4H-SiC, Ag-for-C substitution, 4H polytype, hexagonal (h) C site, charge +3 / HSE06 (partly with r2SCAN force constants) + T-matrix (remark: not checked against measurements; the defect's scattering is probably a little low; a charged defect's resonance can depend on the cell's size; from a small supercell, whose images affect the defect strongly) / lowest resonant phonon-scattering frequency (sharp or broad, from the scattering phase shifts): 1.5 THz